Computed values

At the RPBE at r2SCAN's lattice level, interstitial Si in 4H-SiC (P63mc) (4H polytype, charge -2, C1 symmetry) (remark: further local modes may be missing) shows an interatomic distance d_Si–C from the defect Si, averaged over 2 adjacent C atoms of 1.863 Å.